Formula & Case & Functional & Remark & ΔE_des of the etch product [eV] \\
\hline
HfF4(100) with one added HfF4 unit & reaction Hf(Me2amd)* + 3 F* → HfF3(Me2amd)(g) (Me2amd = N,N'-dimethylacetamidinate) at the added Hf atom (originally bonded to 6 F), 1.52 nm² cell & rev-vdW-DF2//r²SCAN+rVV10 & not checked against measurements & 2.13 \\
fluorinated α-Al2O3(0001) with 15.3 F/nm² & reaction AlBr3* → Al vacancy + AlBr3(g) at a top Al atom (originally bonded to 3 O and 3 F), 1.37 nm² slab cell & r²SCAN+rVV10 & not checked against measurements & 1.01 \\
NiCl2(10-14) & reaction Ni(tfac)* + Cl* → Ni vacancy + NiCl(tfac)(g) (tfac = trifluoroacetylacetonate) at a top Ni atom (originally bonded to 5 Cl), 1.44 nm² cell & rev-vdW-DF2//r²SCAN+rVV10 & not checked against measurements & 2.33 \\
β-ZrF4(100) & reaction Zr(NH2)3* + F* → Zr vacancy + ZrF(NH2)3(g) at a top Zr atom (originally bonded to 6 F), 1.54 nm² cell & ωB97M-V//r²SCAN+rVV10 & not checked against measurements; a state may be metastable & 4.51 \\
In2O3(111) (bixbyite, Ia-3, fluorinated surface, 3.4 F/nm²) & reaction In(hfac)3* → In vacancy + In(hfac)3(g) at a top In atom (originally bonded to 3 O and 3 F), 1.78 nm² slab cell & r²SCAN+rVV10 & not checked against measurements; a state may be metastable & 3.37 \\
(0001) LaF3 surface & reaction LaI* + 2 F* → La vacancy + LaF2I(g) at a top La atom (originally bonded to 9 F), 1.33 nm² slab cell & HSE06-D3(BJ)//r²SCAN+rVV10 & not checked against measurements & 6.18 \\
fluorinated m-ZrO2(-111) with 18.0 F/nm² & reaction ZrI3* + F* → Zr vacancy + ZrFI3(g) at a top Zr atom (originally bonded to already come out onto the surface, 6.4 Å from its site, and has 6 F), with surface reconstruction, 1.33 nm² surface cell & r²SCAN+rVV10 & not checked against measurements; the surface has many rebuilt forms, and lower ones may exist; the surface is metastable, as it has a lower form & 2.37 \\
glassy AlF3 & reaction Al(CH3)2* + F* → Al vacancy + AlF(CH3)2(g) at a top Al atom (originally bonded to 5 F), 1.39 nm² slab cell & r²SCAN+rVV10 & not checked against measurements; a state may be metastable; one site of one small amorphous model & 3.18 \\
Y2O3(111) (bixbyite, Ia-3, fluorinated surface, 3.1 F/nm²) & reaction YCl2* + F* → Y vacancy + YFCl2(g) at a top Y atom (originally bonded to 3 O and 3 F), 1.94 nm² slab cell & rev-vdW-DF2//r²SCAN+rVV10 & not checked against measurements; a state may be metastable & 7.89 \\
am-HfO2 with 6.7 F per nm² of surface & reaction Hf* + 4 F* → Hf vacancy + HfF4(g) at a top Hf atom (originally bonded to 5 F and 1 O), 1.19 nm² slab cell & ωB97M-V//r²SCAN+rVV10 & not checked against measurements; one patch of a glass that a learned potential made; the surface is metastable, as it has a lower form & 4.49 \\
HfF4(100) & reaction Hf(Me2amd)2* + 2 F* → Hf vacancy + HfF2(Me2amd)2(g) (Me2amd = N,N'-dimethylacetamidinate) at a top Hf atom (originally bonded to 6 F), 1.52 nm² cell & ωB97M-V//r²SCAN+rVV10 & not checked against measurements; a state may be metastable & 4.64 \\
ScF3(100) at its fivefold site & reaction Sc(acac)2* + F* → Sc vacancy + ScF(acac)2(g) at a top Sc atom (originally bonded to 5 F), 1.62 nm² cell & r²SCAN+rVV10 & not checked against measurements; a state may be metastable; crowded by its periodic images; the vacancy's form may be peculiar to r2SCAN+rVV10 & 4.69 \\
fluorinated w-ZnO(10-10) (11.9 F/nm²) & reaction Zn(OiPr)2* → Zn vacancy + Zn(OiPr)2(g) at a top Zn atom (originally bonded to 4 F and 1 O), 1.34 nm² slab cell & rev-vdW-DF2//r²SCAN+rVV10 & not checked against measurements; the surface is metastable, as it has a lower form & 3.08 \\
clean MgO(100) surface & reaction MgCl2(CO)* + 2 H* (on O) → Mg vacancy holding 2 H + MgCl2(CO)(g) at a top Mg atom (originally bonded to 5 O), 1.41 nm² slab cell & HSE06-D3(BJ)//r²SCAN+rVV10 & not checked against measurements; a state may be metastable & 3.20 \\
fivefold site of GaF3(01-12) & reaction Ga(CH3)* + 2 F* → Ga vacancy + GaF2(CH3)(g) at a top Ga atom (originally bonded to 5 F), 2.01 nm² slab cell & HSE06-D3(BJ)//r²SCAN+rVV10 & not checked against measurements; a state may be metastable & 3.14 \\
fluorine-passivated β-Ga2O3(010) with 11.6 fluorine atoms per nm² & reaction Ga(THF)* + 3 F* → Ga vacancy + GaF3(THF)(g) at a top Ga atom (originally bonded to 3 F and 2 O), 1.37 nm² slab cell & ωB97M-V//r²SCAN+rVV10 & not checked against measurements; the surface is metastable, as it has a lower form & 5.30 \\
amorphous AlOF & reaction Al(Me2amd)3* → Al vacancy + Al(Me2amd)3(g) (Me2amd = N,N'-dimethylacetamidinate) at a top Al atom (originally bonded to 4 F and 2 O), in a rebuilt form of the surface, 1.39 nm² cell & ωB97M-V//r²SCAN+rVV10 & not checked against measurements; a state may be metastable; one site of one small amorphous model & 3.97 \\